formula, symmetry, functional, cross-section σ at the first sulfur K-edge NEXAFS peak with a full 1s hole [Mb], S K-edge first-peak energy with a full core hole [eV], S K-edge energy at the first inflection point (full core hole) [eV], position of the sulfur K-edge absorption maximum in the full core-hole (FCH) approximation [eV]
SOF2, "P21/c, No. 14", "r2SCAN, with a whole hole", 0.735, 2477.1, 2476.5, 2477.1